DFT results

Within PET-OMat-S (machine-learned potential), CoCu3Ni12 (space group P4/mmm, no. 123) is found to have a B0 of 193 GPa.